Calculated properties

Y-doped tetragonal (P42/nmc) ZrO<sub>2</sub> with Y on 12.5% of cation sites and compensating vacancies on 3.12% of O sites, epitaxially strained to the (111) plane of the polar phase at +2% biaxial strain, in its own lowest-energy orientation, single Zr<sub>28</sub>Y<sub>4</sub>O<sub>62</sub> SQS by DFT-LDA (remark: not checked against measurements; the tetragonal cell is distorted, and is tetragonal only on average) => mean optical permittivity 5.35
amorphous InZnO_x (In/Zn = 1/3), In atom (bonded to 6 O; 3.64 Å from the defect) at interstitial H (charge -1; as a hydroxyl; nearest metals Zn at 2.2 Å, Zn at 2.3 Å, In at 2.5 Å, In at 2.6 Å and In at 2.6 Å) by r2SCAN meta-GGA (remark: not checked against measurements; a learned potential made the glass; it may ionize in a larger cell; metals trap two of the electrons, and in HSE06 such forms are almost never as stable as charge +1; includes a lasting rearrangement of the glass; without the cell's charged background, about 0.2 eV higher per unit of positive charge; with the core hole its sign may differ) => initial-state In 1s binding-energy shift (relative to its element's mean in the defect-free film) -0.17 eV, initial-state In 1s binding-energy shift (relative to the same atom without the defect) -0.03 eV
amorphous form of InGaZnO<sub>4</sub>, O atom (bonded to 1 In, 1 Ga and 2 Zn; 3.30 Å from the defect) at an O vacancy (charge +2; the missing O was bonded to 1 In and 2 Zn; nearest metals In at 2.2 Å, Zn at 2.4 Å, Zn at 2.5 Å, Ga at 2.7 Å and Ga at 2.8 Å) by HSE06 on r2SCAN geometries (remark: such values missed their lab check; a learned potential made the glass) => quadrupole coupling C_Q of ¹⁷O -2.17 MHz
an isolated pair of neutral Ca and Mn atoms, lowest electronic state found, head-on collision, by centre-of-mass energy by scalar-relativistic ωB97M-V (remark: not checked against measurements) => distance of closest approach (at 1 eV) 2.659 Å, distance of closest approach (at 3 eV) 1.920 Å, distance of closest approach (at 10 eV) 1.452 Å, distance of closest approach (at 30 eV) 1.183 Å, distance of closest approach (at 100 eV) 0.911 Å, distance of closest approach (at 300 eV) 0.695 Å
one Cu atom filling a monovacancy 2.4 Å beneath the Al(111) surface by rev-vdW-DF2 (remark: this method missed its lab check on pure metals) => substitution energy (Cu taken from solid Cu, Al returned to solid Al) -0.06 eV, segregation energy (from the like site 4.7 Å deep, negative if this site is favored) 0.01 eV
β-Si<sub>3</sub>N<sub>4</sub>(0001) covered with NH<sub>2</sub> (6.0 nm⁻²) and NH (6.0 nm⁻²), band of the antisymmetric N-H stretch of NH2 bonded to Mo (mixed with the antisymmetric N-H stretch of NH2 bonded to Si; one mode per cell) at the reacting site after the step N-MoF5* + NH3 → N-MoF4(NH2)* + HF (earlier: MoF6 binds at N-H and loses F as HF; one surface proton had also moved), slab model with a cell area of 1.5 nm² by rev-vdW-DF2 (remark: the product may have lower forms) => mean length of the stretching bonds 1.021 Å
TiAl (P4/mmm), B migration by the interstitial mechanism, in the slowest direction, within the (001) plane by PBEsol + harmonic transition-state theory on rescaled r2SCAN geometries and vibrations (remark: not checked against measurements; run without spin, though r2SCAN would give the crystal moments) => log10 of the diffusivity in m²/s (100 °C) -34.5, log10 of the diffusivity in m²/s (400 °C) -21.5, log10 of the diffusivity in m²/s (800 °C) -15.5, activation energy of diffusion (Arrhenius slope at 400 °C) 2.16 eV, log10 of the diffusion prefactor D0 in m²/s (400 °C) -5.4
the reaction Mo(C6H6)2* + O* → Mo(cyclo[CCHCHCHCHCH])(C6H6)* + OH* on Mo(321) by rev-vdW-DF2 (remark: this method missed its lab check) => activation barrier from the separately adsorbed reactants 1.78 eV
gaseous ClNO, name: nitrosyl chloride by ωB97M-V//ωB97X-D3(BJ) => Cl 3p share of the orbital emptied by vertical ionization 49 %, O 2p share of the orbital emptied by vertical ionization 27 %, N 2p share of the orbital emptied by vertical ionization 16 %, N 2s share of the orbital emptied by vertical ionization 7 %, root-mean-square radius of the orbital emptied by vertical ionization 1.6 Å
wz-Al<sub>0.75</sub>Sc<sub>0.25</sub>N with a cation-site La concentration of 8.33%, (0001) layer under equibiaxial strain of +1%, one Al<sub>32</sub>Sc<sub>12</sub>La<sub>4</sub>N<sub>48</sub> special quasi-random cell, domain-wall-free polarity inversion through the h-BN-like layered structure by HSE06 on r2SCAN+rVV10 geometries (remark: not checked against measurements) => switching barrier 278.1 meV per formula unit
clean TiN(100), reaction [C4H12NSi]* + Mo(NtBu)2(NMe2)2 → NMe2* + [C4H12NSi]Mo(NtBu)2(NMe2)* (Mo(NtBu)2(NMe2)2 = bis(tert-butylimido)bis(dimethylamido)molybdenum) at a full inhibitor layer of bis(dimethylamino)dimethylsilane (bound by SiMe2(NMe2)2 → SiC4H12N* + C2H6N*; 1.1 per nm²), surface cell area 1.78 nm², p = 10 Pa by transition-state theory on rev-vdW-DF2//r2SCAN+rVV10 (remark: not checked against measurements; its electronic state is in doubt; other bonds change too; the product can fall back, so it assumes a further step that takes 1 s; with estimated vibrations) => log10 of the net rate per site in s⁻¹, ignoring competing reactions (150 °C) -33.6, log10 of the net rate per site in s⁻¹, ignoring competing reactions (250 °C) -30.1, log10 of the net rate per site in s⁻¹, ignoring competing reactions (350 °C) -28.3
CuAu-I ordered InGaAs2 (P-4m2), vacancy of As next to a vacancy of In, In and Ga in alternate (001) planes (the real alloy is mostly random), charge 0, atom: As with 2 Ga at 2.44 to 2.46 Å and 1 In at 2.60 Å, 2.2 Å from the defect by HSE06 ΔSCF on r2SCAN geometries (remark: such values missed their lab check; one k-point can split like atoms by about 0.3 eV) => core-level As 3d binding-energy shift (relative to the perfect crystal) -0.63 eV
the reaction CH3NCH* → CH3N* + CH* on Si-terminated Mo3Si(110) by RPBE//rev-vdW-DF2 => activation barrier from the adsorbed reactant 0.94 eV
gas-phase oxidative addition Ru(Me-amd)2(CO) + H2 → RuH2(Me-amd)2(CO), Me-amd: N,N'-dimethylacetamidinate by ωB97X-D3(BJ) (remark: a species has a lower, rearranged form) => H-H distance (broken bond, in the product) 2.77 Å, H-H Mayer bond order (broken bond, in the product) 0.00, Ru-H distance (new bond in the product) 1.60 Å, Hirshfeld charge on the Ru in the product 0.42 e
the asymmetric 52.2° grain boundary (5 -11 3)/(-5 -9 7) (Σ31) in fcc Ir by r2SCAN meta-GGA (remark: not checked against measurements) => grain boundary energy 1.59 J/m²
silicon vacancy (V_Si) in the vicinity of the Si(001)-Si<sub>3</sub>N<sub>4</sub> interface, site with 4 bonded Si neighbours, 9.3 Å into Si from interface 2 by r2SCAN meta-GGA (remark: one site in one model; shallow levels aren't counted; a nearby site is lower; a lower state of another sort isn't counted; the defect moves or rebonds away from this site) => stable charge with the Fermi level at the VBM of Si 1 e, stable charge with the Fermi level at the CBM of Si -2 e